* free pair of neutral technetium and osmium atoms, lowest electronic state identified: scalar-relativistic r2SCAN excitation energy from the lowest to the next electron configuration found at 0.8 Å 0.04 eV, excitation energy from the lowest to the next electron configuration found at 0.9 Å 0.35 eV, excitation energy from the lowest to the next electron configuration found at 1 Å 0.08 eV, excitation energy from the lowest to the next electron configuration found at 1.1 Å 0.04 eV, excitation energy from the lowest to the next electron configuration found at 1.2 Å 0.40 eV, excitation energy from the lowest to the next electron configuration found at 1.3 Å 0.73 eV
* the second intermediate in the aqueous cleavage of the Si-N bond of Si(NH2)2(OH)-NHSiH3 (a cluster model of silicon nitride) by HF2⁻, 3 further explicit waters, etchant at 1 mol/L, associative path; at this point: adduct: B3LYP-D4/C-PCM Si–N(leaving group) distance 1.862 Å, Si-F bond length (entering group) 1.716 Å, angle between the newly formed bond and the leaving-group bond 90 degrees
* low-density a-InGaZnO₄ (ρ = 5.53 g/cm³), In atom (bonded to 5 O; to 6 O without the defect; 2.39 Å from the defect) at an O vacancy (charge +2; the missing O was bonded to 3 In; nearest metals In at 2.3 Å, In at 2.4 Å, In at 3.0 Å, Ga at 3.5 Å and In at 3.6 Å): DFT-r2SCAN (remark: not checked against measurements; a learned potential made the glass; includes a lasting rearrangement of the glass; without the cell's charged background, about 0.2 eV higher per unit of positive charge; with the core hole its sign may differ) In 1s XPS binding energy shift (initial-state approximation) referenced to the mean of all In sites in the defect-free film 0.35 eV, initial-state indium 1s core-electron binding energy minus that of the same atom without the defect 0.72 eV
* gaseous Ta(OMe)2, name: dimethoxotantalum: ωB97M-V//ωB97X-D3(BJ) (remark: a ground state's spin is unsure) relative electronic energy of the quartet state (doublet = 0) 0.34 eV
* beta-silicon nitride, (Va_Si + Oᵢ) complex, charge +3, spin 1/2, about C1 symmetry, nucleus: Si with 4 N at 1.71 to 1.77 Å, 2.68 Å from the atom with the most spin: PBEsol on HSE06 geometries (remark: the isotropic part lacks core polarization) isotropic part of the ²⁹Si hyperfine tensor -38.1 MHz, anisotropic ²⁹Si hyperfine constant b (A∥ = a + 2b) -3.63 MHz
* 4H-SiC(0001), with one H on each top Si atom, after adsorbing 4.1 HCl per nm², 0.98 nm^2 surface supercell: HSE06//r2SCAN+rVV10 (remark: a rebuilt layer, which a real surface needn't reach; on the hexagonally stacked one of this polytype's two terraces; r2SCAN+rVV10 missed its lab check on level shifts) valence band edge of the top half of the slab, referenced to the vacuum level -7.26 eV, conduction band edge of the slab's upper half on the absolute (vacuum) scale -3.66 eV
* (2 × 2) reconstruction of H-covered InP(001), reaction As4(g) → As4* (adsorption of a growth species), one H on each dimer, 1.39 nm² cell: RPBE//r2SCAN+rVV10 (remark: not checked against measurements) adsorption energy (negative if bound) 0.30 eV
* bare W(110), MoCl5 adsorbed on a full inhibitor layer of benzotriazole (bound by benzotriazole → C6H5N3*; 2.0 per nm²), less one molecule per cell,, 1.48 nm² cell, gas at 10 Pa: transition-state theory on r2SCAN+rVV10 (remark: not checked against measurements; with estimated vibrations) log10 θ_mol,eq (fractional, non-reactive) at 400 °C 0.0
* Ti(CH₃)Cl₂* → TiCl₂* + CH₃* on Si-terminated C54-TiSi₂(111): rev-vdW-DF2 (remark: this method puts whole depositions too far uphill; a pose that displaces a surface atom is lower) reaction energy with each species adsorbed separately -0.49 eV
* an isolated pair of neutral In and Pt atoms, lowest electronic state found, classical scattering by the repulsive part of the potential, In striking Pt at rest, by laboratory energy: scalar-relativistic r2SCAN (remark: not checked against measurements) nuclear stopping cross-section ε_n at an incident energy of 159 eV 416 eV Å², nuclear stopping cross-section ε_n at an incident energy of 477 eV 824 eV Å², nuclear stopping cross-section ε_n at an incident energy of 1589 eV 1580 eV Å², nuclear stopping cross-section ε_n at an incident energy of 4766 eV 2680 eV Å²
* Al(CH₃CH(CH₂)CH₃)2F* → Al(CH₃CH(CH₂)CH₃)F* + CH₃CH(CH₂)CH₃* on the Al/Ni-terminated NiAl(110) surface: optB88-vdW//rev-vdW-DF2 (remark: the same calculation in rev-vdW-DF2 missed its lab check) activation energy from the adsorbed reactant 0.37 eV, transition-state energy relative to the gas-phase reactant -1.50 eV
* gas-phase dissociative ionization e⁻ + ZrCpCl2 → ZrCpCl + Cl⁺ + 2 e⁻: CCSD(T)//ωB97X-D3(BJ) (remark: not checked against measurements) 0 K thermochemical threshold energy 18.04 eV